| Formula | Space group | System | Method | Remark | Result | expt. |
|---|---|---|---|---|---|---|
| BaLaZn2Si2 | P-3m1 | - | r²SCAN | - | unit-cell edge length a 4.271 Å; unit-cell edge length c 9.346 Å | - |
| LaSF | P-6m2 | O substituting for F, 1 in 18 | r²SCAN | - | unit-cell edge length a 4.130 Å; unit-cell edge length c 4.054 Å; mean dopant-site bond length (CN = 3) 2.251 Å; ΔV/V (per-atom volumes) 0.226 % | - |
| Ge6S3SeTe2 | Pm | - | PBEsol | - | unit-cell edge length a 6.933 Å; unit-cell edge length b 3.923 Å; unit-cell edge length c 9.780 Å | - |
| Zr4InN2 | Cmcm | Cd substituting for In, 1 in 4 | r²SCAN | - | unit-cell edge length a 3.416 Å; unit-cell edge length b 11.43 Å; unit-cell edge length c 11.85 Å; mean dopant-site bond length (CN = 6) 2.869 Å; ΔV/V (per-atom volumes) -0.230 % | - |
| CsMgBr3 | P63/mmc | - | HSE06 | - | unit-cell edge length a 7.760 Å; unit-cell edge length c 6.564 Å; mass density 3.851 g/cm^3; average nearest-neighbour interatomic distance 2.916 Å; closest atom–atom distance 2.675 Å | - |
| Ir2Rh | Immm | - | r²SCAN | - | unit-cell edge length a 2.709 Å; unit-cell edge length b 3.829 Å; unit-cell edge length c 8.109 Å | - |
| δ-Pd2Al3 | - | substitutional Cu on the Al site (Cu_Al) (11-fold site), Cu doping level: 5.56% | r²SCAN | - | unit-cell edge length a 4.204 Å; unit-cell edge length c 5.172 Å; mean dopant-site bond length (CN = 11) 2.772 Å; ΔV/V (per-atom volumes) -0.367 % | - |
| Y3PS2 | C2/m | - | r²SCAN | - | unit-cell edge length a 6.827 Å; unit-cell edge length b 11.84 Å; unit-cell edge length c 6.850 Å; mass density 4.603 g/cm^3; average nearest-neighbour interatomic distance 2.763 Å; angle β between the conventional lattice vectors a and c 109.4 deg | - |
| In5N2PAs2 | R3m | - | r²SCAN | - | unit-cell edge length a 3.960 Å; unit-cell edge length c 49.35 Å; mass density 5.819 g/cm^3; average nearest-neighbour interatomic distance 2.366 Å; closest atom–atom distance 2.161 Å | - |
| zinc-blende HgSe | F-43m | Sn substituting for Hg, 1 in 16 | r²SCAN | - | unit-cell edge length a 6.215 Å; mean dopant-site bond length (CN = 4) 2.820 Å; ΔV/V (per-atom volumes) 1.562 % | - |
| K2NaCoN6O12 | Fm-3 | - | r²SCAN | - | unit-cell edge length a 10.17 Å | - |
| Ni6ZnGa8 | R-3 | - | r²SCAN | - | unit-cell edge length a 6.961 Å; unit-cell edge length c 14.53 Å | - |
| Hf3ZrO | P1 | substitutional P on the O site (P_O) (next to 5 Hf and 1 Zr), 1 in every 6 substituted | r²SCAN | - | unit-cell edge length a 5.617 Å; unit-cell edge length b 6.160 Å; unit-cell edge length c 6.154 Å; mean dopant-site bond length (CN = 6) 2.471 Å; ΔV/V (per-atom volumes) 2.939 % | - |
| CuGa3As2Te2 | P-4m2 | substitutional S on the As site (S_As), 1 in every 8 substituted | r²SCAN | - | unit-cell edge length a 4.141 Å; unit-cell edge length c 11.71 Å; mean dopant-site bond length (CN = 4) 2.496 Å; ΔV/V (per-atom volumes) 0.478 % | - |
| Sr2MgIr3Sb4 | C222 | substitutional Ru on the Ir site (Ru_Ir) (4-fold site), 1 in every 9 substituted | r²SCAN | - | unit-cell edge length a 6.513 Å; unit-cell edge length b 6.519 Å; unit-cell edge length c 10.91 Å; mean dopant-site bond length (CN = 4) 2.745 Å; ΔV/V (per-atom volumes) 0.143 % | - |
| HfTi2SiO8 | Cmm2 | - | HSE06 | - | unit-cell edge length a 6.391 Å; unit-cell edge length b 6.458 Å; unit-cell edge length c 5.923 Å; mass density 5.845 g/cm^3; average nearest-neighbour interatomic distance 1.867 Å; closest atom–atom distance 1.791 Å | - |
| Hf3Pd5 | P4/mmm | substitutional Zn on the Pd site (Zn_Pd) (site 2 of 3), 1 in every 20 substituted | r²SCAN | - | unit-cell edge length a 3.423 Å; unit-cell edge length c 11.71 Å; mean dopant-site bond length (CN = 10) 2.786 Å; ΔV/V (per-atom volumes) -0.086 % | - |
| Ag3VSe4 | Pmn21 | Hf substituting for V, 1 in 4 | r²SCAN | - | unit-cell edge length a 8.082 Å; unit-cell edge length b 7.180 Å; unit-cell edge length c 7.061 Å; mean dopant-site bond length (CN = 4) 2.516 Å; ΔV/V (per-atom volumes) 1.242 % | - |
| Y2PdGe | P2_1/m | - | r²SCAN | - | unit-cell edge length a 5.840 Å; unit-cell edge length b 4.309 Å; unit-cell edge length c 7.788 Å; mass density 6.439 g/cm^3; average nearest-neighbour interatomic distance 2.857 Å; angle β between the conventional lattice vectors a and c 110.1 deg | - |
| Co3Si | P6_3/mmc | substitutional As on the Co site (As_Co), 1 in every 18 substituted | r²SCAN | - | unit-cell edge length a 4.925 Å; unit-cell edge length c 3.949 Å; mean dopant-site bond length (CN = 12) 2.480 Å; ΔV/V (per-atom volumes) 1.914 % | - |
| Hf2Zr5MoC4N4 | Fmm2 | dopants close together | r²SCAN | - | unit-cell edge length a 9.157 Å; unit-cell edge length b 13.02 Å; unit-cell edge length c 13.04 Å; shortest Mo···Mo pair distance d_min 2.952 Å | - |
| Ba2LaTaO6 | R-3 | substitutional Au on the Ta site (Au_Ta), 1 in every 4 substituted | HSE06 | - | unit-cell edge length a 6.116 Å; unit-cell edge length c 14.81 Å; mean dopant-site bond length (CN = 6) 1.992 Å; ΔV/V (per-atom volumes) -0.725 % | - |
| NiCu | R-3m | Co substituting for Ni (next to 3 Cu and 9 Ni), 6.25% Co | r²SCAN | - | unit-cell edge length a 2.485 Å; unit-cell edge length c 49.04 Å; mean dopant-site bond length (CN = 12) 2.484 Å; ΔV/V (per-atom volumes) 0.233 % | - |
| cadmium selenide | Fm-3m | - | r²SCAN | - | unit-cell edge length a 5.686 Å | - |
| FeSO4F | C2/c | substitutional Mn on the Fe site (Mn_Fe), 1 in every 4 substituted | r²SCAN | not the ground state | unit-cell edge length a 7.303 Å; unit-cell edge length b 7.153 Å; unit-cell edge length c 7.283 Å; mean dopant-site bond length (CN = 6) 1.980 Å; ΔV/V (per-atom volumes) -0.173 % | - |
| Ba2SnTe3 | P-3m1 | - | HSE06 | - | unit-cell edge length a 4.827 Å; unit-cell edge length c 11.86 Å; mass density 5.386 g/cm^3; average nearest-neighbour interatomic distance 3.384 Å; closest atom–atom distance 3.284 Å | - |
| CaMg5Se6 | C2/m | - | HSE06 | - | unit-cell edge length a 6.797 Å; unit-cell edge length b 11.78 Å; unit-cell edge length c 6.794 Å; mass density 4.114 g/cm^3; average nearest-neighbour interatomic distance 2.707 Å; angle β between the conventional lattice vectors a and c 109.5 deg | - |
| rhombohedral perovskite potassium niobate | - | - | HSE06 | - | unit-cell edge length a 5.671 Å; unit-cell edge length c 6.983 Å; mass density 4.611 g/cm^3; average nearest-neighbour interatomic distance 2.049 Å; average distance between K and its 12 nearest neighbours 2.843 Å | KNbO3 (orthorhombic, Amm2): density = 4.617 g/cm³ |
| Ti4N | Pm-3m | - | PBEsol | - | unit-cell edge length a 4.120 Å; mass density 4.878 g/cm^3; average nearest-neighbour interatomic distance 2.231 Å; average distance between Ti and its 2 nearest neighbours 2.273 Å | - |
| aluminum vanadate | C2/m | substitutional Ge on the vanadium site (Ge_V), 1 in every 6 substituted | r²SCAN | - | unit-cell edge length a 11.69 Å; unit-cell edge length b 3.612 Å; unit-cell edge length c 6.319 Å; mean dopant-site bond length (CN = 4) 1.839 Å; ΔV/V (per-atom volumes) -0.058 % | - |
| Sr5Pt2Sn | I4/mcm | - | r²SCAN | - | unit-cell edge length a 8.251 Å; unit-cell edge length c 15.37 Å | - |
| ordered In0.6Ga0.4P | Imm2 | - | HSE06 | - | unit-cell edge length a 4.040 Å; unit-cell edge length b 20.21 Å; unit-cell edge length c 5.744 Å; mass density 4.523 g/cm^3; average nearest-neighbour interatomic distance 2.428 Å; closest atom–atom distance 2.370 Å | - |